Simulation summary

ZrNb2C3 (P-3m1) was studied in r2SCAN, where its logarithmic average phonon frequency ω_log in r2SCAN equals 29.0 meV, its clean-limit London penetration depth (r2SCAN) equals 48 nm, its coherence length ξ of the defect-free superconductor calculated with the r2SCAN functional equals 65 nm, its r2SCAN superconducting gap anisotropy on the Fermi surface equals 19 % and its electron–phonon coupling constant times mean square phonon energy in r2SCAN equals 1234 meV². W2AsTe4 (P-3m1) was studied in r2SCAN+rVV10, where its heat of formation equals -0.07 eV atom⁻¹.